First-principles data

the reactant complex of the gas-phase reaction Ru(chd)(CO)2 + Si(NH2)4 → RuH(NHSi(NH2)3)(chd)(CO)2 (singlet; second reactant: a molecular model of an amino group; surface modeled: silicon nitride; chd: 1,3-cyclohexadiene) was studied in r2SCAN-D4//ωB97X-D3(BJ) (remark: not checked against measurements), where its enthalpy at 298 K relative to the separated reactants equals -106.5 kJ/mol.
the product complex of the gas-phase reaction Al(CH3)3 + SiCl(OSiH3)3 → Al(CH3)2Cl + Si(CH3)(OSiH3)3 (singlet; second reactant: a molecular model of a chloride; surface modeled: silica) was studied in ωB97X-D3(BJ), where its Al-C distance (bond that the reaction breaks) equals 3.83 Å, its Al-C Mayer bond order (bond that the reaction breaks) equals 0.00, its Si-Cl distance (bond that the reaction breaks) equals 3.37 Å, its Si-Cl Mayer bond order (bond that the reaction breaks) equals 0.07, its Al-Cl distance (bond that the reaction forms) equals 2.17 Å and its Al-Cl Mayer bond order (bond that the reaction forms) equals 0.94.